Task: estimate the PBEsol ΔSCF on r2SCAN geometries result for the vacancy–Ca complex (V_{O}–Ca_{Y}) in C-type yttrium oxide (charge +1, on the Y site with 6 O at 2.28 Å, atom: Y with 5 O at 2.16 to 2.28 Å, 2.5 Å from the defect) (remark: such values missed their lab check, which had only other elements).
Answer: core-level Y 3d binding-energy shift (relative to the same site in the perfect crystal) 0.42 eV and core-level Y 3d binding-energy shift (relative to the mean over Y's sites in the perfect crystal) 0.40 eV

Q: What does HSE06 ΔSCF on r2SCAN geometries give for the Y–F complex (Y_{Zr}–F_{O}) in HZO (HfZrO4) (space group Pc) (polar orthorhombic phase, Hf and Zr in alternate (001) planes, charge -2, on the O site with 2 Zr at 2.04 to 2.16 Å and 1 Hf at 2.13 Å, atom: Y with 1 F at 2.19 Å and 6 O at 2.21 to 2.41 Å, part of the defect) (remark: such values missed their lab check, which had only other elements)?
A: The core-level Y 3d binding-energy shift (relative to Y on Hf's site at charge -1) is -0.24 eV.